DFT results

Compound; Symmetry; System; Functional; Remark; Result
BaPdGe3; Fmm2; -; SevenNet-l3i5 (machine-learned potential); -; mean atomic volume 23 Å^3/atom
CoKS2; R3m; -; PET-OMat-S (machine-learned potential); -; "stiffness matrix element C44 29.60 GPa; Voigt-Reuss-Hill Poisson ratio ν_VRH 0.261; polycrystalline P-wave velocity 5.508 km/s; polycrystalline transverse sound velocity 3.134 km/s; θD from elastic constants 390.8 K"
GaPt2Ti3; P4/mmm; -; DFT-r2SCAN; -; bulk resistivity at room temperature 31 μΩ·cm
Co3NPt; Pm-3m; (001) biaxial strain, ε = -1%; DFT-HSE06; -; lowest Γ-point phonon frequency excluding acoustic modes (imaginary reported as negative) 139.7 cm-1
Ca2S3Sr; P-3m1; -; DFT-HSE06; doubtful: it includes the strain energy of another functional's geometry; E_f -2.3 eV atom⁻¹
Ga3Ge2ZnZr3; P-62m; -; MACE-MPA-0 (machine-learned potential); -; "stiffness matrix element C44 64.22 GPa; Voigt-Reuss-Hill Poisson ratio ν_VRH 0.372"
ordered Al0.5In0.5WO4; P-3m1; -; DFT-r2SCAN; doubtful; effective mass of electrons 2.44 m_e
Au2GeMnS4; I-4; -; HLE17; -; total magnetic moment per atom 0.0 μ_B/atom